Computed values

PBEsol gives La2ScSn2 [Immm, No. 71] (remark: without LO-TO splitting) a highest zone-center phonon frequency of 236 cm-1.
PET-OMAD-S (machine-learned potential) predicts that TaTi2Ru3 [P4/mmm] (remark: without LO-TO splitting) has a highest zone-center phonon frequency of 331 cm-1.
PET-MAD-S 1.6 (machine-learned potential) gives LiAgAl2Te4 [I-4, No. 82] (remark: without LO-TO splitting) a highest zone-center phonon frequency of 329 cm-1.
PBEsol gives ordered SnS0.6Se0.4 [C2/m, No. 12] (remark: without LO-TO splitting) a highest zone-center phonon frequency of 196 cm-1.
HSE12 predicts that CdPt5P [P4/mmm, No. 123] (remark: without LO-TO splitting) has a highest zone-center phonon frequency of 330 cm-1.
PBEsol predicts that TaVGa [Imma, No. 74] (under biaxial strain of +1% in the (100) plane) (remark: without LO-TO splitting) has a highest zone-center phonon frequency of 396 cm-1.
r2SCAN predicts that PdTe2 [P-3m1] (-2.25% uniaxial strain along [0001]) (remark: without LO-TO splitting) has a highest zone-center phonon frequency of 178 cm-1.
LDA gives HfNb3CN3 [Pm-3m, No. 221] (remark: without LO-TO splitting) a highest zone-center phonon frequency of 576 cm-1.